Computed values

At the harmonic transition-state theory on RPBE//rev-vdW-DF2 level, SiH$_{4}$* → SiH$_{3}$* + H* over Si-terminated Mo$_{3}$Si(110) in the presence of 3.7 PF$_{3}$ per nm² (surface cell area 1.35 nm²) (remark: the layer rearranges into a higher form than its reference, and a lower one may exist) shows a log10 k$_{fwd}$ (s⁻¹) at 200 °C of 11.7, a log10 k$_{fwd}$ (s⁻¹) at 300 °C of 12.0, a log10 k$_{fwd}$ (s⁻¹) at 400 °C of 12.2, a log10 of the backward rate constant in site⁻¹ s⁻¹ at 300 °C and unit coverages of 12.0 and a log10 of the reactive sticking coefficient at 300 °C, neglecting site blocking by the layer of -3.6.
According to harmonic transition-state theory on RPBE//rev-vdW-DF2, the reaction H$_{2}$O$_{2}$* → 2 OH* on Mo(110) precovered with 2.3 (EtCp) per nm² (surface cell area 1.75 nm²) (remark: an adsorbed state may be short-lived; no saddle, as the path falls straight to the products) has a log10 k$_{fwd}$ (s⁻¹) at 200 °C of 8.5, a log10 k$_{fwd}$ (s⁻¹) at 300 °C of 9.1 and a log10 k$_{fwd}$ (s⁻¹) at 400 °C of 9.5.
According to harmonic transition-state theory on r2SCAN+rVV10//rev-vdW-DF2, H$_{2}$* → 2 H* on silicon-terminated tetragonal WSi$_{2}$(112) precovered with 8.0 chlorine atoms per square nanometre (surface cell area 1.24 nm²) (remark: the same calculation in rev-vdW-DF2 missed its lab check on clean surfaces' barriers; the surface itself rearranges; the layer has a lower arrangement that the search missed; may include a further rebuilding of the surface; the saddle is mainly another motion than the bond's breaking) has a log10 k$_{fwd}$ (s⁻¹) at 200 °C of 3.5, a log10 k$_{fwd}$ (s⁻¹) at 300 °C of 4.7 and a log10 k$_{fwd}$ (s⁻¹) at 400 °C of 5.5.
According to harmonic transition-state theory on optB88-vdW//rev-vdW-DF2, the reaction Ir(cod)(Cp)* → Ir(Cp)* + cod* on Ir(111) precovered with 1.2 (Cp) per nm² (1.61 nm² cell, cod: 1,5-cyclooctadiene) (remark: the same calculation in rev-vdW-DF2 missed its lab check on clean surfaces' barriers; a stray imaginary mode, so a lower structure may lie near; DFT didn't follow the whole path; may be too fast, as any rise to the separated fragments isn't counted) has a log10 k$_{fwd}$ (s⁻¹) at 200 °C of -8.3, a log10 k$_{fwd}$ (s⁻¹) at 300 °C of -4.4, a log10 k$_{fwd}$ (s⁻¹) at 400 °C of -1.7 and a log10 of the reactive sticking coefficient at 300 °C, neglecting site blocking by the layer of -11.3.
According to harmonic transition-state theory on RPBE//rev-vdW-DF2, CHCHCCO* → CHCHC* + CO* on Rh(100) has a log10 k$_{fwd}$ (s⁻¹) at 200 °C of 7.8, a log10 k$_{fwd}$ (s⁻¹) at 300 °C of 8.7, a log10 k$_{fwd}$ (s⁻¹) at 400 °C of 9.4 and a log10 of the backward rate constant in site⁻¹ s⁻¹ at 300 °C and unit coverages of 2.4.
At the harmonic transition-state theory on RPBE//rev-vdW-DF2 level, the reaction Co(iPr-amd)2* + O* → Co(CH3CH(CH2)NC(CH3)NCH(CH3)CH3)(iPr-amd)* + OH* on Co(0001) (iPr-amd: N,N'-diisopropylacetamidinate) shows a base-10 logarithm of the per-site forward rate constant in s⁻¹ at 200 °C and unit coverages of 0.2, a base-10 logarithm of the per-site forward rate constant in s⁻¹ at 300 °C and unit coverages of 2.4, a base-10 logarithm of the per-site forward rate constant in s⁻¹ at 400 °C and unit coverages of 4.0 and a log10 of the backward rate constant in site⁻¹ s⁻¹ at 300 °C and unit coverages of 7.6.
According to harmonic transition-state theory on rev-vdW-DF2, the reaction Al(N(CH3)2)Cl* → AlCl* + N(CH3)2* on Al/Cu-terminated θ-CuAl2(101) (remark: this method missed its lab check on barriers) has a log10 k$_{fwd}$ (s⁻¹) at 200 °C of 6.0, a log10 k$_{fwd}$ (s⁻¹) at 300 °C of 7.3, a log10 k$_{fwd}$ (s⁻¹) at 400 °C of 8.2 and a log10 of the backward rate constant in site⁻¹ s⁻¹ at 300 °C and unit coverages of 8.7.
According to harmonic transition-state theory on rev-vdW-DF2, the elementary step TiCl$_{4}$(ads) + SiI$_{3}$(ads) → TiCl$_{3}$(ads) + SiClI$_{3}$(ads) on Si-terminated C49 TiSi$_{2}$(021) (a < c < b axis setting) (remark: this method missed its lab check on barriers; the surface itself rearranges; an adsorbate has partly split; close to its periodic image, so may depend on the cell's size; DFT didn't follow the whole path) has a base-10 logarithm of the per-site forward rate constant in s⁻¹ at 200 °C and unit coverages of 7.3, a base-10 logarithm of the per-site forward rate constant in s⁻¹ at 300 °C and unit coverages of 8.1 and a base-10 logarithm of the per-site forward rate constant in s⁻¹ at 400 °C and unit coverages of 8.8.
According to harmonic transition-state theory on RPBE//rev-vdW-DF2, CH$_{3}$CH$_{2}$OH* → CH$_{3}$CHOH* + H* on Ru(0001) with 1.9 chd per nm² (1.59 nm² cell, chd: 1,3-cyclohexadiene) (remark: the reactant is unbound in this method, so this means little) has a log10 k$_{fwd}$ (s⁻¹) at 200 °C of 3.7, a log10 k$_{fwd}$ (s⁻¹) at 300 °C of 5.2 and a log10 k$_{fwd}$ (s⁻¹) at 400 °C of 6.3.
According to harmonic transition-state theory on RPBE//rev-vdW-DF2, the reaction Zr(N(CH3)2)3(Cp)* → Zr(N(CH3)2)3* + (Cp)* on Si-terminated ZrSi2(021) (axes c < a < b) (remark: the path may rise further; only an estimate, as no saddle converged; the reactant is unbound in this method, so this means little) has a log10 k$_{fwd}$ (s⁻¹) at 200 °C of 4.6, a log10 k$_{fwd}$ (s⁻¹) at 300 °C of 6.3 and a log10 k$_{fwd}$ (s⁻¹) at 400 °C of 7.5.
According to harmonic transition-state theory on RPBE//rev-vdW-DF2, the reaction Al(CH3)2Cl* → Al(CH3)2* + Cl* on Al/Ni-terminated NiAl(110) precovered with 3.2 PF3 per nm² (0.94 nm² cell) (remark: it may split as it lands; no saddle was found on the path; may be too fast, as any rise to the separated fragments isn't counted; the reactant is unbound in this method, so this means little) has a log10 k$_{fwd}$ (s⁻¹) at 200 °C of 10.7, a log10 k$_{fwd}$ (s⁻¹) at 300 °C of 11.2 and a log10 k$_{fwd}$ (s⁻¹) at 400 °C of 11.5.
According to harmonic transition-state theory on rev-vdW-DF2, the reaction Al(C2H5)2(acac)* → Al(C2H5)(acac)* + C2H5* on Al/Cu-terminated η2-CuAl(001) (axes b < c < a) (acac: acetylacetonate) (remark: this method missed its lab check on barriers; the saddle has no imaginary mode on a rigid slab) has a log10 k$_{fwd}$ (s⁻¹) at 200 °C of 6.4, a log10 k$_{fwd}$ (s⁻¹) at 300 °C of 7.4, a log10 k$_{fwd}$ (s⁻¹) at 400 °C of 8.0, a log10 of the backward rate constant in site⁻¹ s⁻¹ at 300 °C and unit coverages of 1.3 and a common logarithm of the reaction probability per molecule striking the surface from the gas at 300 °C of 0.0.
At the harmonic transition-state theory on rev-vdW-DF2 level, H$_{2}$_ads + Cl_ads -> HCl_ads + H_ads on HfN(100) (mixed Hf/N-terminated) (remark: this method missed its lab check on barriers; freeing the products takes more than this barrier; the path's real top is probably higher; probably too high; only an estimate, as no saddle converged; a reactant or product has no intact minimum) shows a base-10 logarithm of the per-site forward rate constant in s⁻¹ at 200 °C and unit coverages of -6.8, a base-10 logarithm of the per-site forward rate constant in s⁻¹ at 300 °C and unit coverages of -3.4 and a base-10 logarithm of the per-site forward rate constant in s⁻¹ at 400 °C and unit coverages of -1.0.
At the harmonic transition-state theory on optB88-vdW//rev-vdW-DF2 level, the reaction Al(CH3CH(CH2)CH3)F2* → Al(CH3CH(CH2)CH3)F* + F* on Al-terminated D023-ZrAl3(110) (remark: the same calculation in rev-vdW-DF2 missed its lab check on barriers) shows a log10 k$_{fwd}$ (s⁻¹) at 200 °C of 8.1, a log10 k$_{fwd}$ (s⁻¹) at 300 °C of 9.0, a log10 k$_{fwd}$ (s⁻¹) at 400 °C of 9.6, a log10 of the backward rate constant in site⁻¹ s⁻¹ at 300 °C and unit coverages of 11.1 and a common logarithm of the reaction probability per molecule striking the surface from the gas at 300 °C of 0.0.